{"compound": "Sr3LaAlNb4SiO14", "space_group": "P21", "method": "DD-RSH-CAM with spin-orbit coupling", "theoretical band gap [eV]": 2.76}
{"compound": "tungsten (W)", "space_group": "Pm-3n, cubic", "method": "r2SCAN", "density ρ [g/cc]": 18.92, "E_compound − E_competing phases [meV per atom]": 111, "cohesive energy of the solid [eV per atom]": 7.86, "density of states at the Fermi energy [per eV per atom]": 0.30, "observed": "density 19 g/cm³ (β (A15)); W (Im-3m): cohesive energy 8.66 eV per atom (0 K)"}
{"compound": "C₃Ca₂", "space_group": "C2/m, monoclinic", "system": "point defect N_C", "method": "the study of a defect (r2SCAN+rVV10, against HSE06's band edges)", "defect formation energy for a midgap Fermi level, minimized over the allowed atomic chemical potentials [eV]": 0.04}
{"compound": "YHfN", "space_group": "R-3m", "method": "r2SCAN", "G [GPa]": 60, "E [GPa]": 154}
{"compound": "BaO₅Ra₄", "space_group": "R-3m, rhombohedral", "method": "r2SCAN+rVV10", "G [GPa]": 29, "E [GPa]": 77}
{"compound": "AuCu₂Zn₃", "space_group": "Immm, orthorhombic", "method": "r2SCAN", "cell volume per atom [A^3/atom]": 13.6}
{"compound": "Ba2RhNbO6", "space_group": "Fm-3m", "method": "HSE06", "theoretical fundamental gap including spin–orbit effects [eV]": 2.81, "E_compound − E_competing phases [meV per atom]": 12}
{"compound": "nickel dioxide (NiO₂)", "space_group": "R-3m, rhombohedral", "method": "r2SCAN+U+rVV10", "cell volume per atom [A^3/atom]": 9.7}
{"compound": "BMg₃Sb₃ (0001) surface", "space_group": "P6₃/m, hexagonal", "method": "r2SCAN+rVV10", "E_surf [J m⁻²]": 0.45}
{"compound": "Zn3W3O8", "space_group": "R-3m", "method": "r2SCAN", "bulk modulus B0 [GPa]": 148}
{"compound": "Ag₂BeSiTe₄", "space_group": "I-4, tetragonal", "method": "DD-r2SCANH with spin-orbit coupling", "DD-r²SCANH Eg(min. direct) − Eg(fundamental) [eV]": 0.15}
{"compound": "Bi₃Na₇Nb₄O₂₁", "space_group": "R3, rhombohedral", "method": "r2SCAN", "density ρ [g/cc]": 5.26, "E_compound − E_competing phases [meV per atom]": 39, "cohesive energy of the solid [eV per atom]": 4.92}
{"compound": "Ag4SiO4", "space_group": "P42/n", "method": "r2SCAN", "density ρ [g/cc]": 6.64, "E_compound − E_competing phases [meV per atom]": -9, "cohesive energy of the solid [eV per atom]": 4.16}
{"compound": "Sb₂Se₄Si", "space_group": "P4₂/m, tetragonal", "method": "HSE06", "theoretical lowest direct bandgap [eV]": 2.47, "theoretical fundamental gap including spin–orbit effects [eV]": 2.30}
{"compound": "PbS3", "space_group": "P-421m", "method": "r2SCAN+rVV10", "magnetic moment [μ_B/atom]": 0.00}
{"compound": "F₇O₄Sb₃", "space_group": "P2₁/m, monoclinic", "method": "the study of doping limits (r2SCAN+rVV10, against HSE06's band edges)", "EF − EV at the p-type doping limit [eV]": 2.19, "n-type doping limit below the conduction band minimum [eV]": -0.46}
{"compound": "NaOH·H2O", "space_group": "P21/c", "method": "r2SCAN+rVV10", "cell volume per atom [A^3/atom]": 8.4}
{"compound": "Al₃BaOs₃PtZr", "space_group": "Pmmn, orthorhombic", "method": "r2SCAN", "G [GPa]": 41, "E [GPa]": 100}
{"compound": "Bi₄La₃Pt₃ (310) surface", "space_group": "I-43d, cubic", "method": "r2SCAN+rVV10", "E_surf [J m⁻²]": 1.02}
{"compound": "Co₄GaGe₃", "space_group": "R3, rhombohedral", "method": "r2SCAN", "maximum on-site magnetic moment [Bohr magnetons]": 0.89, "μ_0M_s [T]": 0.36, "Fermi-level spin polarization magnitude [%]": 100, "magnetic energy difference ΔE = E_other − EFM (lowest-energy other order) [meV per magnetic atom]": 16}
{"compound": "CrSi2-type HfSn₂", "method": "r2SCAN", "bulk modulus B0 [GPa]": 102}
{"compound": "copper(I) hexafluoroantimonate (CuSbF₆)", "space_group": "R-3, rhombohedral", "method": "r2SCAN", "cell volume per atom [A^3/atom]": 14.9}
{"compound": "Ag₂Cl₄HfI₂", "space_group": "P-1, triclinic", "method": "r2SCAN+rVV10", "cell volume per atom [A^3/atom]": 27.8}
{"compound": "CsCl-type TlBr", "space_group": "Pm-3m", "method": "r2SCAN+rVV10", "density ρ [g/cc]": 7.68, "cohesive energy of the solid [eV per atom]": 2.87, "observed": "density 7.45 g/cm³ (CsCl type), cohesive energy 2.4 eV per atom"}